Simulation summary

crystal & case & functional & remark & C 1s XPS binding energy referred to the vacuum level of the surface before adsorption and calibrated to a single measured peak [eV] \\
\hline
(101) surface of α-cristobalite SiO$_{2}$ with a single-silanol density of 4.9 nm⁻² & C atom (in C12H31MoN4; bonded to N and 3 C; C-N 1.48 Å, C-C 1.52 to 1.53 Å) of the adsorbed product of the step O-H* + Mo(NtBu)2(NMe2)2 → O-Mo(NtBu)(NHtBu)(NMe2)2*, surface coverage 0.61 nm⁻² & PBEsol ΔSCF on r2SCAN+rVV10 geometries & its lab check passed, but had no case like this; the product may have lower forms & 291.16 \\